nonpolar orthorhombic Pbcn polymorph of HfO₂ at an Zr cation fraction of 75%, cell and ions relaxed to zero stress, single Zr₂₄Hf₈O₆₄ SQS cell by HSE06 on r2SCAN+rVV10 geometries => computed Eg (counting any defect levels) 6.2 eV
wurtzite AlN with Mg on 18.8% of the cation sites and compensating vacancies on 6.25% of the N sites, stress-free, one quasi-random Al39Mg9N45 cell by HSE06 (remark: this method missed its lab check) => computed Eg (counting any defect levels) 2.1 eV